Computed values

[r2SCAN+rVV10] a free-standing (0001) film of 7 cation layers cut from wurtzite (P63mc) GaN, 2×2 cell, with 3 × (OH⁻ added on the positive face and H⁺ added on the negative face), doped with 1 In for Ga per 35 Å² cell, dopants in the outermost cation layer at the polarization's negative face (remark: not checked against measurements): mean change on doping in the bond vectors of cation layer 7 (counted from the polarization's positive face) = 0.10 Å